According to r2SCAN, tetragonal Sr2Ag3AuSn4 (P-4m2) has a reflectivity at 450 nm of 47 %, a reflectivity at 550 nm of 37 %, a reflectivity at 633 nm of 54 % and a reflectivity at 650 nm of 56 %. According to r2SCAN+rVV10, La2YAs3 (I4/mmm) has a reflectivity at 450 nm of 34 %, a reflectivity at 550 nm of 33 %, a reflectivity at 633 nm of 35 % and a reflectivity at 650 nm of 35 %. According to r2SCAN, monoclinic NiPd3Si4 (P2_1/m) has a reflectivity at 450 nm of 50 %, a reflectivity at 550 nm of 48 %, a reflectivity at 633 nm of 48 % and a reflectivity at 650 nm of 48 %. According to r2SCAN, hexagonal MnFe3 (P-6m2) has a reflectivity at 450 nm of 54 %, a reflectivity at 550 nm of 55 %, a reflectivity at 633 nm of 55 % and a reflectivity at 650 nm of 55 %. According to r2SCAN, cubic Yb4Mg4Fe3H22 (P-43m) has a reflectivity at 450 nm of 17 %, a reflectivity at 550 nm of 15 %, a reflectivity at 633 nm of 17 % and a reflectivity at 650 nm of 17 %. According to r2SCAN, CaMgIn2 (Pnma) has a reflectivity at 450 nm of 69 %, a reflectivity at 550 nm of 70 %, a reflectivity at 633 nm of 69 % and a reflectivity at 650 nm of 69 %. At the r2SCAN level, cubic Fe2CuAl (F-43m) shows a reflectivity at 450 nm of 48 %, a reflectivity at 550 nm of 50 %, a reflectivity at 633 nm of 48 % and a reflectivity at 650 nm of 47 %. According to r2SCAN, MgSiB (R3m) has a reflectivity at 450 nm of 44 %, a reflectivity at 550 nm of 37 %, a reflectivity at 633 nm of 29 % and a reflectivity at 650 nm of 29 %.